Computed values

monoclinic ZrReSn2S8 [C2/m] by DFT (r2SCAN) → average distance from the Re site to its 6 nearest neighbors 2.391 Å